Calculated properties

[r2SCAN+D3(BJ)] HfTi2Te6 (#162), -1% isotropic strain within the (0001) plane (remark: without LO-TO splitting): highest zone-center phonon frequency = 255 cm-1
[DFT-PBEsol] Li5Cu (#123) (remark: without LO-TO splitting): highest zone-center phonon frequency = 347 cm-1